Calculated properties

PbKCsF6 (P312, No. 149) / HSE06 hybrid DFT / computed E_g^dir: 5.873 eV
digallium tritelluride (Ga2Te3) (I41md, No. 109) / HSE06 hybrid DFT / computed E_g^dir: 1.870 eV
Ga3Al3TeSe2S3 (P31m), +2% biaxial strain in the (0001) plane / TASK / computed E_g^dir: 2.688 eV
InBN2 (P-4m2, No. 115), under 3 GPa / MS-B86bl / computed E_g^dir: 0.873 eV
GaBP2 (P3m1, No. 156), (0001) plane strained biaxially by -3% / HSE06 hybrid DFT / computed E_g^dir: 1.407 eV / total energy per atom referenced to zero strain: 25.09 meV atom⁻¹ / mean in-plane stress (negative in compression): -8.978 GPa
MgHgZn2Te4 (P3m1), -1% biaxial strain in the (0001) plane / PBEsol+D3(BJ) / computed E_g^dir: 0.385 eV
HfSn2SiO6 (R3, No. 146), (0001) plane strained biaxially by -1% / GW (G0W0 from HSE06) / computed E_g^dir: 5.051 eV
Ba4SeTe3 (Cmmm, No. 65), (001) plane strained biaxially by -0.8% / revM11 / computed E_g^dir: 6.688 eV
Sc4Ba3O9 (R-3, No. 148), (11-20) plane strained biaxially by +4.5% / DFT-LDA / computed E_g^dir: 3.174 eV
Na2CaGeCl6 (R3) / HSE06 hybrid DFT / computed E_g^dir: 5.088 eV
SnGeSi (P-3m1, No. 164) / HSEsol (remark: doubtful) / computed E_g^dir: 0.220 eV
AlSc5YN7 (R3m, No. 160), -1% axial strain in the [1-100] direction / r2SCAN meta-GGA / computed E_g^dir: 1.313 eV